| Crystal | Symmetry | Functional | Result |
|---|---|---|---|
| SbTe5 | P-3m1 | r²SCAN+D4 | density 6.36 g/cm^3; decomposition energy ΔEd (compound minus competing phases) 46 meV atom⁻¹ |
| CsTa14Si14N35 | P3 | r²SCAN | density 7.05 g/cm^3; decomposition energy ΔEd (compound minus competing phases) 119 meV atom⁻¹; cohesive energy (E_coh) 6.57 eV per atom; D(EF) 0.13 per eV per atom |
| KB2C4N | P1 | r²SCAN+rVV10 | density 1.98 g/cm^3; cohesive energy (E_coh) 6.58 eV per atom |
| iron palladium (FePd) | P4/mmm | r²SCAN | density 9.90 g/cm^3; decomposition energy ΔEd (compound minus competing phases) 31 meV atom⁻¹; cohesive energy (E_coh) 4.48 eV per atom; D(EF) 0.66 per eV per atom |